DFT results

With r²SCAN with semicore states, we obtain for a Zn atom (bonded to 4 O at 1.94 to 2.10 Å) in amorphous In-Zn mixed oxide with a molar In-to-Zn ratio of 1:1 (quenched sample no. 3, free of defects) (remark: such values missed their lab check; a learned potential made the glass; the sign means little, as η is near 1) a C_Q(⁶⁷Zn) of 25.3 MHz.

With scalar-relativistic r²SCAN, we obtain for an isolated system of one neutral aluminum atom and one neutral iridium atom (lowest-lying state found, unrestricted orbitals) a ⟨S²⟩ at 2 Å of 2.05.

With LAK on r²SCAN geometries, we obtain for a Ga atom (bonded to 4 O; 3.76 Å from the defect) at an O vacancy (charge +2; the missing O was bonded to 2 In and 2 Zn; nearest metals Zn at 2.2 Å, Zn at 2.7 Å, In at 2.9 Å, Ga at 3.1 Å and Ga at 3.1 Å) in a-In–Ga–Zn–O with cation ratio In:Ga:Zn = 3:1:1 (remark: such values missed their lab check; a learned potential made the glass) a C_Q (e²qQ/h) of ⁷¹Ga of 23.1 MHz.

With a collision-limit estimate on CCSD(T)//PBE0-D3(BJ), we obtain for the gas-phase reaction ReI → Re + I (remark: not checked against measurements; a ground state's spin is unsure) a log10 of an upper bound on the high-pressure rate constant in s⁻¹ at 200 °C of -6.7, a log10 of an upper bound on the high-pressure rate constant in s⁻¹ at 300 °C of -3.1 and a log10 of an upper bound on the high-pressure rate constant in s⁻¹ at 400 °C of -0.6.

With r2SCAN meta-GGA, we obtain for C1 (fluorite) CoSi2(111) with Si termination and H coverage of 8.2 × 10¹⁴ atoms cm⁻² (randomly deposited, annealed) (avg. of 2 samples in a 147 Å² surface cell, top layer to next (Co) layer 0.77 Å as cut) (remark: not checked against measurements) a share of surface-reflected electrons that conserve k∥ of 0.61 and an electron interband reflection coefficient of 0.54.

Calculations on As on the Ga site (As_Ga) in ZnInGaO4 (IGZO) (R3m, rhombohedral) (Δμ_i = 0 for all elements, relative to the elemental phases) with HSE06 hybrid DFT (remark: not checked against measurements) yield a ΔH_f (E_F = E_VBM + E_g/2) of 1.67 eV, a thermodynamically stable charge state at E_F = E_VBM + E_g/2 of 2 e and a defect formation energy of the +2 charge state for E_F at the valence band edge of -1.37 eV.

Calculations on the gas-phase dissociative electron attachment e⁻ + SnMe(OH)2 → SnMe(OH)⁻ + OH with r²SCAN-D4//ωB97X-D3(BJ) (remark: not checked against measurements) yield a thermodynamic energy threshold E_thr at 0 K of 1.80 eV.

With HSE06-D3(BJ)//r²SCAN+rVV10, we obtain for the reaction Ru(tmm)(CO)3 → Ru(tmm)(CO)2* + CO (Ru(tmm)(CO)3 = tricarbonyl(trimethylenemethane)ruthenium) at a full inhibitor layer of hexafluoroacetylacetone (enol) (bound by Hhfac + NH2* → C5HO2F6* + NH3; 1.7 per nm²) on amorphous Si3N4 with 4.3 NH2 and 4.3 NH per nm² (1.16 nm² cell) (remark: not checked against measurements; its edge-sharing tetrahedra may be unusually reactive; one patch of a glass that a learned potential made; the slab has a lower form) a ΔE_rxn (separated reactants → adsorbed products) of 1.73 eV and an overall reaction energy, separated reactants to separated products of 1.27 eV.